r2SCAN+D3(BJ) predicts that a nanosheet of S1 Se1 Zr1 (space group No. 156) (3L) (remark: doubtful) has an E_vac − E_VBM of 6.06 eV.